Calculations on substitutional As (As_C) in C in Fd-3m, no. 227 (charge 0, spin 1/2, about C3v symmetry, nucleus: C with 4 C at 1.54 to 1.56 Å, 2.93 Å from the atom with the most spin, mean of 3 alike) with r2SCAN on HSE06 geometries (remark: the cell is far too small for this state) yield a site spin magnetisation (Voronoi-cell integration) of 0.007 electrons.

With ωB97M-V//ωB97X-D3(BJ), we obtain for the polar dissociation of an isolated Mo(NH2)4 molecule to Mo(NH2)3⁺ and NH2⁻ by electron impact (remark: not checked against measurements) a thermochemical onset at 0 K of 9.08 eV.